First-principles data

Formula & Space group & Case & Theory & Remark & ²⁷Al C$_Q$ [MHz] & Spin-up minus spin-down electron count in the atom's Voronoi cell [electrons] \\
\hline
wurtzite AlN & P63mc & vacancy of N, charge +2, spin 1/2, about C3v symmetry, nucleus: Al with 3 N at 1.83 to 1.84 Å, with the most spin, mean of 3 alike & PBEsol on HSE06 geometries & - & 23.2 & 0.192 \\
alpha-Al$_2$O$_3$ & R$\bar{3}$c, rhombohedral & pair made of a C-on-O substitution and a N-on-O substitution, charge +1, spin 1, about C1 symmetry, nucleus: Al with 5 O at 1.85 to 2.02 Å and 1 N at 2.05 Å, 2.71 Å from the atom with the most spin & DD-PBE0 on HSE06 geometries & the ground state is unsure & 4.39 & 0.023 \\